Computed values

Within r²SCAN, Ca₂AgSn₂ (C2/m) is found to have an interband ε2 (0.5 eV) of 9.8, an interband ε2 (0.75 eV) of 9.0, an interband ε2 (1 eV) of 12, an interband ε2 (1.25 eV) of 11, an interband ε2 (1.5 eV) of 14 and an interband ε2 (2 eV) of 23. Within r²SCAN, Ca₃Al₄Sn₂ (P6̄2m) is found to have a nearest neighbours (Al–Al) of 2.84 Å, a nearest neighbours (Al–Sn) of 2.91 Å and a nearest neighbours (Ca–Al) of 3.04 Å. Within r²SCAN, FeRhIr₂ (P4/mmm) is found to have a plasma frequency of 5.54 eV, a rms Fermi velocity of 4.31 ×10⁵ m/s, a resistivity times mean free path of 7.66 ×10⁻¹⁶ Ω m², a lowest plasma frequency of 4.28 eV, a highest plasma frequency of 6.08 eV and a resistivity times mean free path along best axis of 6.61 ×10⁻¹⁶ Ω m². Within r2SCAN+rVV10, K₃Pb₂NpS₆ (C2/m) is found to have a field gradient Vzz (Pb) of -1.35 ×10²¹ V/m² and a field gradient's asymmetry (Pb) of 0.89.